| crystal | symmetry | theory | result |
|---|---|---|---|
| Na2SnGeSe4 | Pmn21 | r2SCAN+rVV10 | mean Bader basin volume (Na) 10.1 Å³; mean Bader basin volume (Sn) 30.6 Å³; mean Bader basin volume (Ge) 15.9 Å³; mean Bader basin volume (Se) 39.7 Å³ |
| lead zinc indium chloride (PbZnInCl5) | C2/c, monoclinic | r2SCAN+rVV10 | mean Bader basin volume (Pb) 24.4 Å³; mean Bader basin volume (Zn) 12.7 Å³; mean Bader basin volume (In) 32.7 Å³; mean Bader basin volume (Cl) 33.6 Å³ |
| potassium strontium yttrium iodide (KSr2YI8) | P2/m, monoclinic | r2SCAN+rVV10 | mean Bader basin volume (K) 22.1 Å³; mean Bader basin volume (Sr) 20.9 Å³; mean Bader basin volume (Y) 16.1 Å³; mean Bader basin volume (I) 56.1 Å³ |
| barium copper silver arsenide (Ba2CuAgAs2) | P-6m2, hexagonal | r2SCAN+rVV10 | mean Bader basin volume (Ba) 26.6 Å³; mean Bader basin volume (Cu) 19.3 Å³; mean Bader basin volume (Ag) 23.2 Å³; mean Bader basin volume (As) 30.5 Å³ |
| Nb2CrMn intermetallic | P4/mmm, tetragonal | r²SCAN | mean Bader basin volume (Nb) 15.0 Å³; mean Bader basin volume (Cr) 13.7 Å³; mean Bader basin volume (Mn) 14.5 Å³ |
| Li6CrCl8 | I4/mmm | r2SCAN+U | mean Bader basin volume (Li) 3.7 Å³; mean Bader basin volume (Cr) 11.1 Å³; mean Bader basin volume (Cl) 29.8 Å³ |
| Nb5Mo4Al | P4/mmm | r²SCAN | mean Bader basin volume (Nb) 15.7 Å³; mean Bader basin volume (Mo) 18.5 Å³; mean Bader basin volume (Al) 14.5 Å³ |
| cesium zirconium selenide (Cs4Zr3Se14) | C2/c, monoclinic | r2SCAN+rVV10 | mean Bader basin volume (Cs) 38.2 Å³; mean Bader basin volume (Zr) 13.4 Å³; mean Bader basin volume (Se) 33.9 Å³ |
| Ag2In intermetallic | I4/mmm, tetragonal | r²SCAN | mean Bader basin volume (Ag) 18.9 Å³; mean Bader basin volume (In) 19.4 Å³ |
| Tl2AgTaS4 | P21/c | r2SCAN+rVV10 | mean Bader basin volume (Tl) 29.4 Å³; mean Bader basin volume (Ag) 21.4 Å³; mean Bader basin volume (Ta) 14.2 Å³; mean Bader basin volume (S) 28.3 Å³ |
| strontium magnesium aluminum nitride (SrMg2Al2N4) | Cm, monoclinic | r²SCAN | mean Bader basin volume (Sr) 16.3 Å³; mean Bader basin volume (Mg) 5.1 Å³; mean Bader basin volume (Al) 4.0 Å³; mean Bader basin volume (N) 19.1 Å³ |
| Ni4Pt5 intermetallic | I4/mmm, tetragonal | r²SCAN | mean Bader basin volume (Ni) 10.5 Å³; mean Bader basin volume (Pt) 16.0 Å³ |
| Sc2CoAl4Si2 | I4/mmm | r²SCAN | mean Bader basin volume (Sc) 11.8 Å³; mean Bader basin volume (Co) 31.8 Å³; mean Bader basin volume (Al) 7.9 Å³; mean Bader basin volume (Si) 30.4 Å³ |
| Ca8Mg2Au | C2/m | r²SCAN | mean Bader basin volume (Ca) 21.1 Å³; mean Bader basin volume (Mg) 74.0 Å³; mean Bader basin volume (Au) 66.8 Å³ |
| Hf3Ru2Pt intermetallic | P4/mmm, tetragonal | r²SCAN | mean Bader basin volume (Hf) 12.9 Å³; mean Bader basin volume (Ru) 21.1 Å³; mean Bader basin volume (Pt) 22.9 Å³ |
| C21H17AsO | P21, monoclinic | r2SCAN+rVV10 | mean Bader basin volume (C) 11.3 Å³; mean Bader basin volume (H) 6.6 Å³; mean Bader basin volume (As) 23.8 Å³; mean Bader basin volume (O) 14.5 Å³ |